GaAs, complex formed by a C substitutional on As and the Ga vacancy, overall spin moment 1 μB when the defect charge is -1, 2 μB when it is -2, metastable arrangement when it is -1
functional: DD-r²SCAN + one-dimensional multiphonon theory with HSE06 coupling
remark: may be a broken-symmetry spin state; the pair isn't bound at some charges; from an extrapolated curve; such values missed their lab check badly, and real capture can be far faster
direct MPE hole capture cross section at 300 K (initial charge -2): 1.6e-14 cm²

alpha-quartz SiO$_{2}$ (P3$_{2}$21), complex formed by a C substitutional on O and an interstitial K atom, charge +1, spin 1, about C1 symmetry, nucleus: Si with 3 O at 1.61 to 1.63 Å and 1 C at 1.82 Å, 1.82 Å from the atom with the most spin
functional: PBEsol on HSE06 geometries
remark: the isotropic part lacks core polarization
Si-29 contact hyperfine constant: 28.5 MHz
anisotropic ²⁹Si hyperfine constant b (A∥ = a + 2b): 1.46 MHz

pristine TiN(100), Ta atom (in Cl4Ta; bonded to 4 Cl, and to N of the surface) of the adsorbed product of the step TaCl5 → TaCl4* + Cl*, adsorbate coverage of 0.86 per nm²
functional: RPBE ΔSCF on r²SCAN+rVV10 geometries
remark: not checked against measurements; the product may have lower forms; less sure for a transition metal in a compound
E$_{B}$(Ta 4f7/2) + Φ(adsorbate-free surface) − E$_{B}$(Ta 4f7/2 of Ta bonded to 5 Cl in gas-phase TaCl$_{5}$): -6.91 eV

otherwise H-terminated Si(001)-(2×1) with rebonded SB steps, reaction SiH3CH3(g) → SiH3* + CH3* (dissociative adsorption) at the two atoms of the upper terrace's last dimer (bare Si and bare Si), 4.73 nm² supercell
functional: transition-state theory on RPBE//r²SCAN+rVV10
remark: r2SCAN+rVV10 missed its lab check on barriers; a bare dimer is flat rather than buckled in some state
log10 r (r in s⁻¹ per free site), from the gas phase at 1 Torr and 400 °C: -9.0
log10 r (r in s⁻¹ per free site), from the gas phase at 1 Torr and 600 °C: -6.5
log10 r (r in s⁻¹ per free site), from the gas phase at 1 Torr and 800 °C: -4.9
log10 r (r in s⁻¹ per free site), from the gas phase at 1 Torr and 1000 °C: -3.7

N on O's site near the interface of amorphous Al2O3 on amorphous InGaZnO4, 0.2 Å into the amorphous InGaZnO4 from interface 1
functional: HSE06
remark: one site in one model; the glass itself may hold the carrier; includes a wider rearrangement of the stack; its depth differs with its charge; this method missed its lab check
E$_{t}$ − E$_{v}$ (+5/+4), a-InGaZnO$_{4}$: 1.93 eV
E$_{t}$ − E$_{v}$ (+5/0), a-InGaZnO$_{4}$: 2.27 eV
E$_{t}$ − E$_{v}$ (+4/-1), a-InGaZnO$_{4}$: 2.33 eV

amorphous InGaZnO$_{4}$, In atom (bonded to 6 O; 3.78 Å from the defect) at an O vacancy holding one H (charge -1; as H on metal; the missing O was bonded to 2 Ga and 1 Zn; nearest metals Ga at 1.5 Å, Ga at 1.5 Å, Zn at 2.0 Å, Zn at 3.8 Å and In at 3.8 Å)
functional: r2SCAN
remark: such values missed their lab check, which had only other elements; a learned potential made the glass; metals trap two of the electrons, and in HSE06 such forms are almost never as stable as charge +1; the sign means little, as η is near 1
QCC C_Q for In-115: -232 MHz
quadrupolar asymmetry: 0.91

fluorinated wz-ZnO(10$\bar{1}$0), 11.9 F nm⁻², ligand transfer F* + BCl3 → Cl* + BFCl2, which hands Cl to a top Zn atom (originally bonded to 4 F and 1 O; already with 1 Cl in place of as many F), 1.34 nm² supercell
functional: r²SCAN+rVV10
remark: the surface is metastable, as it has a lower form
ZPVE correction to the adsorption energy before reaction: 0.04 eV
zero-point energy correction to the reaction energy, from separated reactants to separated products: 0.02 eV

amorphous Ga-Zn oxide (Ga:Zn = 1:1), O atom (bonded to 2 Ga and 1 Zn; 2.91 Å from the defect) at an O vacancy holding two H (charge 0; as two H on metals; the missing O was bonded to 1 Ga and 2 Zn; nearest metals Ga at 1.8 Å, Zn at 2.0 Å, Zn at 2.1 Å, Zn at 2.8 Å and Zn at 3.7 Å)
functional: r2SCAN
remark: such values missed their lab check; a learned potential made the glass
NQCC C_Q for ¹⁷O: 4.74 MHz
quadrupolar asymmetry: 0.43

m-ZrO$_{2}$, Sr substitutional on Zr, overall spin moment 0 μB when the defect charge is 0, 1 μB when it is -1, metastable arrangement when it is 0
functional: DD-r²SCAN
remark: a lower electronic state was found; one charge is never the lowest (negative U); the host also self-traps holes; from an extrapolated curve; such barriers missed their lab check, and real ones can be far lower
Marcus barrier for hole capture in charge state -1: 0.23 eV

Nb (Im$\bar{3}$m), Nb-site Cu impurity at the screw dislocation (b = 1/2⟨111⟩), Burgers vector b = 1/2⟨111⟩, ξ = ⟨111⟩, linear defect density of 1 per 8.5 Å
functional: PBEsol
d$_{NN}$(Cu) in the bulk: 2.80 Å
Lowdin charge of Cu, bulk: 0.63 e

*CH$_{3}$OH → *CH$_{2}$OH + *H on Rh(111) predosed with fluorine to 11.9 atoms nm⁻², supercell area of 1.01 nm²
functional: harmonic transition-state theory on r²SCAN+rVV10//rev-vdW-DF2
remark: the same calculation in rev-vdW-DF2 missed its lab check on clean surfaces' barriers; the barrier may be too high, as the path starts above the reactants' lowest state; any barrier to entering the layer is left out; only an estimate, as no saddle converged; the slab's lower magnetic state isn't used
log10 of the reactive sticking coefficient at 300 °C, neglecting site blocking by the layer: -2.6

β-Si3N4(0001) with 6.0 NH2 and 6.0 NH per nm², band of the antisymmetric Hf-N stretch of NH2 bonded to Hf (mixed with the rock of NH2 bonded to Hf; one mode per cell) at the reacting site after the step N-Hf(NH2)(NEtMe)2* + NH3 → N-Hf(NH2)2(NEtMe)* + HNEtMe (earlier: Hf(NEtMe)4 binds at N-H and loses NEtMe as HNEtMe, then NH3 replaces the grafted group's NEtMe with NH2, releasing HNEtMe), 1.5 nm² cell
functional: r²SCAN+rVV10
remark: such values missed their lab check in r2SCAN+rVV10; the product may have lower forms; less sure, as it couples to atoms that were held
harmonic wavenumber: 527 cm^-1

the gas-phase protolysis SiH(CH3)3 + PH3 → CH3Si(CH3)2PH2 + H2
functional: PW6B95-D3(BJ)//ωB97X-D3(BJ)
ΔH$_{rxn}$ at 298 K: -11.3 kJ/mol

host Si-O bond close to the interface of an amorphous La$_{2}$O$_{3}$ film on amorphous SiO$_{2}$, 2.7 Å into the amorphous SiO2 from interface 1, total charge 0, reaction: among the atoms of Si-O + HF, a step that breaks La-F, La-O, La-O, La-O, La-F, O-Si and O-H and forms La-O, La-O, La-O, La-O, La-H, O-H and Si-F
functional: RPBE
remark: one path at one site in one model; a more direct path may be much lower; may include a change elsewhere in the stack; the top is that of the reactants' approach, before the bond breaks; not checked against measurements
forward activation energy: 0.89 eV
reverse activation energy: 0.51 eV

the reaction Ir(C2H4)2(acac)* → Ir(C2H4)(acac)* + C2H4* on Ir(111) precovered with 23.0 B per nm², 1.61 nm² cell, acac: acetylacetonate
functional: harmonic transition-state theory on rev-vdW-DF2
remark: this method missed its lab check on clean surfaces' barriers; the layer has a lower arrangement that the search missed; the search may have missed a lower arrangement of the layer; DFT didn't follow the whole path; may be too fast, as any rise to the separated fragments isn't counted
log10 k$_{fwd}$ (s⁻¹) at 200 °C: 2.9
log10 k$_{fwd}$ (s⁻¹) at 300 °C: 4.4
log10 k$_{fwd}$ (s⁻¹) at 400 °C: 5.5
log10 of the reactive uptake coefficient per gas-surface collision at T = 300 °C: 0.0

process NH$_{2}$OH + Ge(SiH$_{3}$)$_{4}$ → Ge(ONH$_{2}$)(SiH$_{3}$)$_{3}$ + SiH$_{4}$ in the aqueous phase, un-ionized molecules at 1 M in pure water, without explicit solvation
functional: r²SCAN-D4/SMD//B3LYP-D4
remark: checked against only a few measurements
free energy of reaction ΔG$_{r}$ (T = 25 °C): 23.2 kJ/mol